MgO (space group Fm-3m), +3% biaxial strain in the (111) plane
functional: DFT-PBEsol
minimum optical phonon frequency ω_min at the Γ point (imaginary modes negative): 345.4 cm-1
direction-averaged optical dielectric constant: 3.237
orientationally averaged refractive index in the long-wavelength limit: 1.799
double refraction (ne − no): -0.015
observed: unstrained MgO (Fm-3m): electronic permittivity 2.95 (table mostly at 300 K), refractive index 1.737 (polycrystal, at 587.6 nm, hot-pressed, Irtran 5)

Bi6Cd8NaCs (space group Pmmm)
functional: PET-OMat-S (machine-learned potential)
minimum optical phonon frequency ω_min at the Γ point (imaginary modes negative): -51.85 cm-1

C15 Mo2Zr, biaxially strained by +0.8% in the (001) plane
functional: DFT-r2SCAN
minimum optical phonon frequency ω_min at the Γ point (imaginary modes negative): 167.8 cm-1

PbHgSSe (space group Pmm2)
functional: SevenNet-0 (machine-learned potential)
minimum optical phonon frequency ω_min at the Γ point (imaginary modes negative): 11.12 cm-1

SnTiSrBaO6 (space group Pmmm), at 5 GPa
functional: DFT-PBE
minimum optical phonon frequency ω_min at the Γ point (imaginary modes negative): -216.7 cm-1

L10 NiFe (space group P4/mmm), -4.5% biaxial strain in the (001) plane
functional: EAM (force field)
minimum optical phonon frequency ω_min at the Γ point (imaginary modes negative): 335.9 cm-1

Pd2Pt3 (space group R-3m)
functional: MACE-MPA-0 (machine-learned potential)
minimum optical phonon frequency ω_min at the Γ point (imaginary modes negative): 43.07 cm-1

CuMg3O4 (space group C2/m)
functional: MACE-MPA-0 (machine-learned potential)
minimum optical phonon frequency ω_min at the Γ point (imaginary modes negative): 134.8 cm-1

germanium carbide (space group P63/mmc), at 1 GPa
functional: MACE-MPA-0+D3(BJ) (machine-learned potential)
minimum optical phonon frequency ω_min at the Γ point (imaginary modes negative): -82.22 cm-1

magnesium silicon phosphide (space group P3m1)
functional: DFT-PBE
minimum optical phonon frequency ω_min at the Γ point (imaginary modes negative): 77.12 cm-1

In2CTe (space group R3m), biaxially strained by +2% in the (0001) plane
functional: MACE-MPA-0 (machine-learned potential)
minimum optical phonon frequency ω_min at the Γ point (imaginary modes negative): 45.95 cm-1

cubic perovskite lead metastannate
functional: DFT-PBE
minimum optical phonon frequency ω_min at the Γ point (imaginary modes negative): -111.0 cm-1
direction-averaged optical dielectric constant: 6.253
orientationally averaged refractive index in the long-wavelength limit: 2.501
double refraction (ne − no): 0.000

zinc-blende gallium(III) nitride, +1.6% strain applied along the [001] axis
functional: DFT-PBE
minimum optical phonon frequency ω_min at the Γ point (imaginary modes negative): 507.2 cm-1

CdZn3O4 (space group P3m1), +1.5% uniaxial strain along [0001]
functional: PET-OMAD-S+D3(BJ) (machine-learned potential)
minimum optical phonon frequency ω_min at the Γ point (imaginary modes negative): 41.05 cm-1

zirconium(IV) sulfide (space group Fm-3m)
functional: MACE-MPA-0 (machine-learned potential)
minimum optical phonon frequency ω_min at the Γ point (imaginary modes negative): 167.7 cm-1

α-vanadium(V) oxide (space group Pmmn)
functional: r2SCAN+D3(BJ)-ATM
minimum optical phonon frequency ω_min at the Γ point (imaginary modes negative): 64.35 cm-1
direction-averaged optical dielectric constant: 5.135
orientationally averaged refractive index in the long-wavelength limit: 2.266
observed: electronic permittivity 4, refractive index 2.42